Calculations on a neutral B interstitial in ZrTaC2 in R-3m (32-atom cell) with r2SCAN+SOC yield a density of states within about 0.4 eV of the Fermi energy of 0.262 states/eV per atom.

Calculations on tetragonal Ag3LiBa2Ge4 in P-4m2 with r2SCAN meta-GGA yield a density of states within about 0.4 eV of the Fermi energy of 0.496 states/eV per atom.

Calculations on S-site Sb (site 1 of 4) in hexagonal VMoNb2S8 in P-6m2 (12.5% Sb-doped) with r2SCAN meta-GGA yield a density of states within about 0.4 eV of the Fermi energy of 0.300 states/eV per atom, a near-EF spin polarization of -25.41 %, a net spin magnetization integrated over the cell of 1.734 μB and a maximum spin magnetic moment on a single atom of 0.973 μB.

With HSE06 hybrid DFT, we obtain for a neutral Nb vacancy (14-fold site) in Nb3Ni2 in I4/mmm (25-atom cell) a density of states within about 0.4 eV of the Fermi energy of 0.671 states/eV per atom.

Calculations on tetragonal Mo2CeCSi2 in P4/mmm with HSEsol yield a density of states within about 0.4 eV of the Fermi energy of 0.522 states/eV per atom.

Calculations on Ba2MgAu4Zn3 in P-4m2 with HSE06 hybrid DFT yield a density of states within about 0.4 eV of the Fermi energy of 0.436 states/eV per atom.

With DFT-LDA, we obtain for Hg substituting for Ga in Mg3Ru3Ga2B in P31m (1 in 6) a density of states within about 0.4 eV of the Fermi energy of 0.614 states/eV per atom.

Calculations on rhombohedral In3Te in R-3m with DFT (PBEsol) yield a density of states within about 0.4 eV of the Fermi energy of 0.416 states/eV per atom.

With HSE06 hybrid DFT, we obtain for TiHf2NbO8 in Pmm2 a density of states within about 0.4 eV of the Fermi energy of 0.092 states/eV per atom.

With HSE06 hybrid DFT, we obtain for C-site Sn (site 1 of 3) in monoclinic Ge7Si4C3 in Cm (1 out of 9) a density of states within about 0.4 eV of the Fermi energy of 0.030 states/eV per atom.

Calculations on Ga-site Sn (site 2 of 3) in hexagonal AlGa3Sr2 in P-6m2 (1 out of 12) with DFT (PBEsol) yield a density of states within about 0.4 eV of the Fermi energy of 0.459 states/eV per atom.

With OFR2, we obtain for monoclinic Mo3WC2 in P2 a density of states within about 0.4 eV of the Fermi energy of 0.551 states/eV per atom.